| compound | space group | theory | result |
|---|---|---|---|
| In2Mg4NiPt | P-6m2 | r²SCAN | ρλ along the worst axis 22.3 ×10⁻¹⁶ Ω m² |
| La2MgNi4Sb3 | P-4m2 | r²SCAN | ρλ along the worst axis 30.5 ×10⁻¹⁶ Ω m² |
| Ba4AlP4 | P42/nmc | r2SCAN+rVV10 | ρλ along the worst axis 47.0 ×10⁻¹⁶ Ω m²; spin polarization of the current -80 % |
| TiRh2Ir | P4/mmm | r²SCAN | ρλ along the worst axis 8.04 ×10⁻¹⁶ Ω m² |
| CCo2MgMn | P4/mmm | r²SCAN | ρλ along the worst axis 21.7 ×10⁻¹⁶ Ω m² |
| Ca2Ge3Ir4Sn | P-4m2 | r²SCAN | ρλ along the worst axis 50.6 ×10⁻¹⁶ Ω m² |
| GaMgSrZn2 | Imm2 | r²SCAN | ρλ along the worst axis 13.1 ×10⁻¹⁶ Ω m² |
| CoZn4Zr | Pmma | r²SCAN | ρλ along the worst axis 32.4 ×10⁻¹⁶ Ω m² |
| AgAu4 | Immm | r²SCAN | ρλ along the worst axis 10.4 ×10⁻¹⁶ Ω m² |
| B2NbW | Amm2 | r²SCAN | ρλ along the worst axis 11.8 ×10⁻¹⁶ Ω m² |
| YNbB4 | P6/mmm | r²SCAN | ρλ along the worst axis 30.9 ×10⁻¹⁶ Ω m² |
| Ba2Cu2PSb | P-6m2 | r2SCAN+rVV10 | ρλ along the worst axis 181 ×10⁻¹⁶ Ω m² |